DFT results

Crystal & Space group & System & Functional & Result \\
\hline
HfZrAl$_5$Si & Pmma & (100) facet & r2SCAN & surface energy 1.55 J/m2 \\
HfSnO3 & R-3 & - & r²SCAN+rVV10 & density 6.74 g/cm³; energy above competing phases 149 meV/atom; cohesive energy 6.50 eV/atom \\